Simulation summary

## α-cristobalite SiO2(101) surface with 2.4 trimethylsiloxy and 2.4 OH groups per nm², band of the C-H stretch of CH3 bonded to Si (one mode per cell) at the reacting site after the step O-H* + HfCl4 → O-HfCl3* + HCl, supercell cross-section 1.6 nm²
GGA-PBEsol results
remark: such values missed their lab check in r2SCAN+rVV10; one of several forms of this termination; the product may have lower forms
vibrational frequency in the harmonic approximation: 3014 cm-1

## amorphous InGaZnO4 with a surface OH density of 6.9 nm⁻², band of the antisymmetric deformation of CH3 bonded to Al (4 modes per cell) at the reacting site after the step O-H* + AlMe3 → O-AlMe2* + CH4, supercell cross-section 1.2 nm²
rev-vdW-DF2 results
remark: such values missed their lab check in r2SCAN+rVV10; one small patch, and a learned potential made the glass; the product may have lower forms
harmonic band position averaged over modes with intensities as weights: 1412 cm-1

## zinc-blende ZnS, sulfur-site vacancy neighboring a hydrogen interstitial, charge +1, C2v symmetry, local vibrational mode: the highest of 3, an asymmetric Zn-H-Zn stretch
HSE06 at r2SCAN's lattice results
remark: rough, as the stretch pulls hard on its neighbours
harmonic vibrational frequency (64-site supercell, single k-point): 1165 cm-1

## p(2×2)-O on Ir(111) at a quarter monolayer in fcc hollows, gain peak (mostly the Ir-H stretch of IrH bonded to 9 Ir) in the infrared difference spectrum (after less before, reacting groups only, field normal to the surface, 20 cm-1 line width) of the step Pt(MeCp)Me3 → C9H15Pt* + H* (Pt(MeCp)Me3 dissociates at a C-H bond of the ring's methyl), supercell cross-section 1.0 nm²
r2SCAN+rVV10 results
remark: such values missed their lab check in r2SCAN+rVV10; the product may have lower forms
vibrational frequency in the harmonic approximation: 2188 cm-1